Calculated properties

crystal; space group; case; method; remark; a_iso(²⁷Al) [MHz]; ²⁷Al anisotropic hyperfine constant b (A∥ = a + 2b) [MHz]
wurtzite aluminium nitride; P6₃mc; Cr_Al, charge -2, spin 5/2, about C3v symmetry, nucleus: Al with 4 N at 1.82 to 1.91 Å, 3.16 Å from the atom with the most spin, mean of 3 alike; DD-PBE0 on HSE06 geometries; the isotropic part lacks core polarization; 3.12; 0.51